Hf2RhAu3 in P4mm, tetragonal, neutral missing Au atom (v_Au) (next to 1 Au, 5 Hf and 4 Rh), 24-atom cell; DFT (r2SCAN); density of states within about 0.4 eV of the Fermi energy 0.417 states/eV per atom
Ru2NiCu in P4/mmm, (110) surface, 9.0 Å film; r²SCAN+rVV10; E_vac − E_F 4.90 eV
HfTaSnS6 in P3m1, trigonal, I on the S site (I_S) (site 3 of 6), 1 in 24; rVV10; density of states within about 0.4 eV of the Fermi energy 0.360 states/eV per atom
Ni5Co3Cu3 in Cm, monoclinic; AM05; magnetic moment 0.69 Bohr magnetons per atom
La2RuPd in Fm-3m, cubic, (110) facet, 12.6 Å film; mBEEF; E_vac − E_F 3.04 eV
stannite Ag2CdGeSe4; hybrid DFT (HSE06); calculated energy band gap 0.87 eV
hexagonal YSi2, Sc on the Y site (Sc_Y), 1 in 8; DFT-PBEsol; substitution energy E_sub 0.60 eV
TiNb3C2P2 in P3m1, trigonal, (11-20) facet, 4.9 Å film; MACE-MPA-0 (machine-learned potential); specific surface energy 2.20 J m⁻²
NaMg15C24 in Cm; optB86b-vdW (remark: doubtful: the moment doesn't fit the electron count, so bands are partly filled on this k-mesh); max. atomic spin moment m_s 0.052 μB
LiBC4N4 in P-43m, Ga substituting for B, 1 in 4; hybrid DFT (HSE06) (remark: doubtful: it includes the strain energy of another functional's geometry); substitution energy E_sub 1.14 eV
SrPdZnSn2 in P4/nmm, tetragonal, (100) facet, 9.1 Å film; hybrid DFT (HSE06) (remark: doubtful: it includes the strain energy of another functional's geometry); specific surface energy 0.81 J m⁻²
Ta5Cu in C2/m, monoclinic; HSE12s; calculated energy band gap 0.00 eV
PbMn2Br6 in C2/m, sheet, 1 layer; HISS; calculated energy band gap 4.45 eV
La2Sc in R32; DFT (r2SCAN); cell parameter a 6.341 Å; cell parameter along the c axis 16.95 Å
Zn5SSe2Te2 in I-4m2, tetragonal, (100) facet, 8.2 Å film; r²SCAN+D4; IP 5.42 eV
MgPb6S7 in P-1, triclinic, Sb on the S site (Sb_S) (site 4 of 4), 1 in 14; r²SCAN+rVV10+SOC; calculated maximum gap around the Fermi energy 0.295 eV; calculated energy gap between occupied and unoccupied states 0.000 eV